When GdCu<sub>2</sub>O<sub>4</sub> [C2/c, No. 15] (at 600 K) is calculated with r2SCAN meta-GGA, the phonon frequency below which 50% of the heat is carried for a grain size of 100 nm is 75 cm⁻¹ and the phonon frequency below which 90% of the heat is carried for a grain size of 100 nm is 237 cm⁻¹.